DFT results

HSE06 gives the (100) MnPd2Ga surface (space group I4/mmm) (7.9 Å film) (remark: doubtful: it includes the strain energy of another functional's geometry) a surface energy σ of 1.27 J m⁻².
r2SCAN gives the (001) Fe3Co2 surface (space group I4/mmm) (7.0 Å film) (remark: doubtful: it includes the strain energy of another functional's geometry) a surface energy σ of 2.80 J m⁻².
Experimentally, undoped PbO (orthorhombic, Pbcm) has a band gap of 2.67 eV (300 K, indirect). HSE06 predicts that iridium replacing lead (IrPb) in beta-PbO (1 in 16) has a calculated largest E_g near the Fermi energy of 1.671 eV, a calculated highest occupied to lowest unoccupied eigenvalue gap of 1.671 eV, a total spin moment per cell of 1 μB and a highest spin magnetic moment among all atomic sites of 0.579 μB.
PBEsol predicts that the (110) Ti5MnRh4 surface (space group P4/mmm) (6.3 Å film) has an E_vac − E_F of 4.41 eV.
r2SCAN predicts that the (110) Y4Ag3Zn surface (space group P4/mmm) (12.6 Å film) has an average distance from each atom to its closest neighbor of 3.047 angstrom, a slab thickness between the outermost nuclei of 10.27 angstrom and a shortest interatomic distance d_min of 2.986 angstrom.
PBEsol predicts that mercury replacing aluminum (HgAl) in MnAl (space group P4/mmm) (1 in 16) has a cell parameter a of 2.733 angstrom, a lattice parameter c of 3.475 angstrom, a mean dopant–neighbour distance over the 12 closest atoms of 2.694 angstrom and a relative variation of the volume per atom of 1.850 %.
MACE-MPA-0 (machine-learned potential) gives a neutral native oxygen interstitial (O_i) in Sr2TiGaO6 (space group Fm-3m) (30-atom cell, from the pure elements) a ΔE_f of 1.40 eV.
LDA gives the (010) IrSbP surface (space group P21/c) (12.3 Å film) (remark: doubtful: it includes the strain energy of another functional's geometry) a surface energy σ of 1.72 J m⁻².